## Fr3AuCl2 (Immm)
r2SCAN+rVV10 results
theoretical electronic band gap: 3.15 eV

## EuGeS3 (P-1)
r2SCAN+rVV10 results
theoretical electronic band gap: 0.32 eV

## KFeMo2O8 (P-3m1)
HSE06 hybrid DFT results
theoretical electronic band gap: 3.88 eV

## TlBiMgBr6 (P-31c)
HSE06 hybrid DFT results
theoretical electronic band gap: 3.68 eV

## AuIrS2 (P6_3/mmc)
r2SCAN meta-GGA results
theoretical electronic band gap: 1.28 eV

## Ca2Au6Sn (P-3m1)
HSE06 hybrid DFT results
theoretical electronic band gap: 0.00 eV

## HoBr2Cl (C2/m)
HSE06 hybrid DFT results
remark: 4f levels left out
theoretical electronic band gap: 5.08 eV

## Tl2RuF6 (C2/m)
HSE06 hybrid DFT results
theoretical electronic band gap: 2.44 eV

## TlCu2ZrF8 (C2/m)
HSE06 hybrid DFT results
theoretical electronic band gap: 0.50 eV

## Am4Zr3TiO14 (R-3m)
HSE06 hybrid DFT results
theoretical electronic band gap: 2.95 eV

## CsLiIrF6 (P312)
HSE06 hybrid DFT results
theoretical electronic band gap: 2.19 eV

## Fe3Ta2Se8 (Pbam)
HSE06 hybrid DFT results
theoretical electronic band gap: 0.29 eV